1. film of SnSb$_2$Te$_4$(0001) [R$\bar{3}$m] on TlCl(110) [Pm$\bar{3}$m]: r2SCAN+rVV10 work of interfacial separation 0.29 J/m^2, shortest distance across the interface 3.49 Å, interfacial dipole energy -0.16 eV